Computed values

r2SCAN run on orthorhombic hafnium zirconium oxide (HfZr3O8) (space group C222) finished: density ρ = 5.625 g cm⁻³, mean nearest-neighbour (NN) spacing = 2.067 angstrom, lattice parameter a = 5.669 angstrom, b lattice parameter = 10.66 angstrom, cell length c = 5.669 angstrom, average distance from the Zr site to its 6 nearest neighbors = 2.099 angstrom
r2SCAN run on trigonal intermetallic Pd2CuSn2 (space group P-3m1), with the lattice vectors of Pd2AgSn2 finished: density of electronic states g(E) within roughly 0.2 eV on either side of the Fermi level = 0.302 states/eV per atom